We ran LDA on Y2Ru2O7 (yttrium ruthenium oxide) (space group Fd-3m, No. 227) and found that its cell volume per atom is 11.3 Å3/atom. We ran PBE on Ni (space group Fm-3m, No. 225) and found that its total magnetic moment per atom is 0.63 μ_B/atom. Experiment gives it a saturation moment per atom of 0.61 μB (fcc, 298 K).